DFT results

crystal  system  method  remark  result
clean wurtzite ZnO(10-10)  C atom (in C4H10AlO; bonded to H, O and 2 C) of the adsorbed product of the step AlMe2(OiPr) → AlMe(OiPr)* + Me*, θ = 0.75 nm⁻²  HSE06 ΔSCF on r2SCAN+rVV10 geometries  its lab check passed, but had no case like this; the product may have lower forms  core-level C 1s binding energy (from the vacuum level of the adsorbate-free surface, calibrated to one measured line) 291.65 eV
α-cristobalite SiO$_{2}$(101) slab with single (Q3) silanols at a coverage of 4.9 nm⁻²  C atom (in C4FeO4; bonded to O and Fe; one of 4 alike) of the adsorbed product of the step Fe(CO)5 → Fe(CO)4* + CO, θ = 0.61 nm⁻²  r2SCAN ΔSCF on r2SCAN+rVV10 geometries  its lab check passed, but had no case like this; the product may have lower forms; less sure, as electrons probably drifted into a level that the hole pulls down  core-level C 1s binding energy (from the vacuum level of the adsorbate-free surface, calibrated to one measured line) 292.44 eV
hydroxylated bixbyite In2O3(111), with 3.4 bridging OH per nm²  C atom (in C4H10Ga; bonded to 2 H, C and Ga; C-C 1.53 Å, C-Ga 1.97 Å) of the adsorbed product of the step O-H* + GaEt3 → O-GaEt2* + C2H6, coverage 0.56 per nm²  HSE06 ΔSCF on r2SCAN+rVV10 geometries  its lab check passed, but had no case like this; the product may have lower forms  core-level C 1s binding energy (from the vacuum level of the adsorbate-free surface, calibrated to one measured line) 287.78 eV
clean (0001) surface of β-Si$_{3}$N$_{4}$  C atom (bonded to 3 H and C; 2.0 Å above the adsorbate-free surface's top heavy atom; one of 7 alike) of intact adsorbed Ti(OiPr)4, θ = 0.67 nm⁻²  HSE06 ΔSCF on r2SCAN+rVV10 geometries  its lab check passed, but had no case like this; the surface is metastable, as it has a lower form  core-level C 1s binding energy (from the vacuum level of the adsorbate-free surface, calibrated to one measured line) 290.53 eV
adsorbate-free W (110) facet  C atom (bonded to 3 C, and to W of the surface) of intact adsorbed benzaldehyde, θ = 0.88 nm⁻²  r2SCAN ΔSCF on r2SCAN+rVV10 geometries  its lab check passed, but had no case like this  core-level C 1s binding energy (from the Fermi level, calibrated to one measured line) 284.53 eV
dimer-reconstructed Si$_{0.5}$Ge$_{0.5}$(100) bearing OH on Si and H on Ge in all dimers, in an alternating left-right pattern along the row  C atom (in C4H10Al; bonded to 2 H, C and Al; one of 2 alike) of reacted AlEt3 (split into C4H11AlO (with OH from the slab, with no bond to the surface) and C2H5 (on Si)), θ = 0.82 nm⁻²  PBEsol ΔSCF on r2SCAN+rVV10 geometries  its lab check passed, but had no case like this; one random arrangement of the alloy; other products may be lower  core-level C 1s binding energy (from the vacuum level of the adsorbate-free surface, calibrated to one measured line) 288.66 eV
AlN(0001) with 75% F coverage relative to the top-layer Al sites  C atom (bonded to 3 H and N; C-N 1.45 Å; one of 6 alike) of intact adsorbed Hf(NMe2)4, θ = 1.00 nm⁻²  r2SCAN ΔSCF on r2SCAN+rVV10 geometries  its lab check passed, but had no case like this; the slab has an unscreened polarization field; partly dissociated, with a bond stretched by over 18%; the slab's own field lowers the top's lines by roughly 0.55 eV against the substrate's; a bond of the surface opens  core-level C 1s binding energy (from the vacuum level of the adsorbate-free surface, calibrated to one measured line) 291.26 eV
Ru(0001)-(2×2) with 0.25 ML of O in hcp sites  C atom (bonded to 3 H and Pt; C-Pt 2.14 Å) of intact adsorbed Pt(MeCp)Me3, θ = 0.99 nm⁻²  RPBE ΔSCF on r2SCAN+rVV10 geometries  its lab check passed, but had no case like this; partly dissociated, with a bond stretched by over 18%  core-level C 1s binding energy (from the Fermi level, calibrated to one measured line) 283.33 eV
hydroxylated (001) face of monoclinic-phase HfO$_{2}$ bearing 7.6 bridging OH groups per square nanometer  C atom (in C3H8HfN; bonded to 3 H and N) of the adsorbed product of the step O-H* + (O)2Hf(NEtMe)2* → (O)3Hf(NEtMe)* + HNEtMe (earlier: Hf(NEtMe)4 binds at O-H and loses NEtMe as HNEtMe, then the grafted group loses NEtMe as HNEtMe to another O-H), θ = 0.95 nm⁻²  r2SCAN ΔSCF on r2SCAN+rVV10 geometries  its lab check passed, but had no case like this; the product may have lower forms  core-level C 1s binding energy (from the vacuum level of the adsorbate-free surface, calibrated to one measured line) 290.90 eV
hydroxylated monoclinic ZrO2(-111), with 4.5 bridging OH per nm²  C atom (bonded to 2 H, O and C; one of 3 alike) of intact adsorbed (3-aminopropyl)triethoxysilane, coverage 0.75 per nm²  r2SCAN ΔSCF on r2SCAN+rVV10 geometries  its lab check passed, but had no case like this; a bond of the surface opens  core-level C 1s binding energy (from the vacuum level of the adsorbate-free surface, calibrated to one measured line) 291.67 eV
clean anatase-TiO$_{2}$(101) slab  C atom (bonded to 3 H and C) of intact adsorbed EtCOOH, θ = 0.86 nm⁻²  HSE06 ΔSCF on r2SCAN+rVV10 geometries  -  core-level C 1s binding energy (from the vacuum level of the adsorbate-free surface, calibrated to one measured line) 290.58 eV
adsorbate-free Cu (111) facet  C atom (bonded to 3 H and Si; one of 3 alike) of intact adsorbed trimethyl(pyrrolidino)silane, θ = 0.67 nm⁻²  PBEsol ΔSCF on r2SCAN+rVV10 geometries  its lab check passed, but had no case like this  core-level C 1s binding energy (from the Fermi level, calibrated to one measured line) 283.90 eV
bare zinc-blende ZnS(110)  C atom (bonded to 2 C and N) of intact adsorbed aniline, coverage 0.82 per nm²  PBEsol ΔSCF on r2SCAN+rVV10 geometries  its lab check passed, but had no case like this  core-level C 1s binding energy (from the vacuum level of the adsorbate-free surface, calibrated to one measured line) 291.34 eV
Si(100)-(2×1), with one OH and one H on each dimer, and every OH on the same side of the row  C atom (in a molecule with no bond to the surface; bonded to H, O and C) of intact adsorbed benzaldehyde, coverage 0.85 per nm²  r2SCAN ΔSCF on r2SCAN+rVV10 geometries  its lab check passed, but had no case like this; the surface is metastable, as it has a lower form; at best metastable, as a reacted form is lower; less sure, as electrons probably drifted into a level that the hole pulls down; a charge-transfer final state, so the main line may lie higher  core-level C 1s binding energy (from the vacuum level of the adsorbate-free surface, calibrated to one measured line) 291.21 eV
bare β-Ga2O3(010)  C atom (bonded to H and 2 C, and to Ga of the surface) of intact adsorbed acetylacetone (enol), coverage 0.73 per nm²  r2SCAN ΔSCF on r2SCAN+rVV10 geometries  its lab check passed, but had no case like this; the surface is metastable, as it has a lower form; at best metastable, as a reacted form is lower; a bond of the surface opens  core-level C 1s binding energy (from the vacuum level of the adsorbate-free surface, calibrated to one measured line) 289.96 eV
bare TiN(100)  C atom (bonded to 3 H and C; one of 4 alike) of intact adsorbed Hf(NEtMe)4, coverage 0.56 per nm²  r2SCAN ΔSCF on r2SCAN+rVV10 geometries  its lab check passed, but had no case like this; the hole is probably overscreened in this small cell; a charge-transfer final state, so the main line may lie higher  core-level C 1s binding energy (from the Fermi level, calibrated to one measured line) 286.36 eV